Task: estimate the HSE06 result for As on O's site in rhombohedral YOF in R-3m (with the pure elements as reservoirs) (remark: not checked against measurements).
Answer: formation energy with Fermi level at valence band top (charge -1) 12.74 eV

Q: What does PBE0-D3(BJ)/SMD//B3LYP-D4 give for the SiF3-CH2F cluster (modelling a low-k film, as deposited or after a plasma) undergoing Si-C bond cleavage by OH⁻ in water (3 further explicit waters, etchant at 1 mol/L, associative path) (remark: this method missed its lab check)?
A: The Gibbs energy of the reactant complex relative to the separated reactants (25 °C) is 30.8 kJ/mol, the Gibbs energy of the intermediate relative to the separated reactants (adduct, 25 °C) is -73.2 kJ/mol, the Gibbs energy of the second transition state relative to the separated reactants (Si-O forms, Si-C breaks and H transfer, 25 °C) is 60.3 kJ/mol and the Gibbs energy of the product complex relative to the separated reactants (25 °C) is -169.3 kJ/mol.